{"formula": "the reaction CH3OH* → CH2OH* + H* on Rh(111) precovered with 1.3 acac per nm²", "case": "1.57 nm² cell, acac: acetylacetonate", "xc": "RPBE//rev-vdW-DF2", "remark": "not checked against measurements", "ΔE_rxn (species adsorbed separately) [eV]": 0.20}